Computed values

formula & space group & case & functional & remark & transverse ordinary magnetoresistance Δρ/ρ$_0$ (three-axis mean, B × mean free path = 100 T·nm) [%] & transverse ordinary magnetoresistance Δρ/ρ$_0$ (three-axis mean, B × mean free path = 1000 T·nm) [%] & orbital contribution to the longitudinal magnetoresistance at Bλ = 100 T nm, averaged over x, y and z [%] & orbital contribution to the longitudinal magnetoresistance at Bλ = 1000 T nm, averaged over x, y and z [%] \\
\hline
cubic antiperovskite La$_3$AlN & - & after r2SCAN structural relaxation & r2SCAN + SOC + Boltzmann transport with a constant mean free path & not checked against measurements; without dispersion, so weakly bound layers or chains may lie too far apart & 1.0 & 24 & 0.33 & 4.3 \\
Pd$_7$Se$_2$ & P2$_1$/c, monoclinic & r2SCAN cell and atomic positions, with c > a > b & LAK + Boltzmann transport with a constant mean free path & not checked against measurements & 3.8 & 76 & 2.4 & 40 \\
NiAs-type scandium monotelluride & - & after r2SCAN structural relaxation & PBEsol + Boltzmann transport with a constant mean free path & not checked against measurements; without dispersion, so weakly bound layers or chains may lie too far apart & 0.71 & 22 & 0.29 & 9.5 \\
ReGa$_3$ & P4$_2$/mnm, tetragonal & after r2SCAN structural relaxation & LAK + Boltzmann transport with a constant mean free path & not checked against measurements & 1.7 & 44 & 0.88 & 24 \\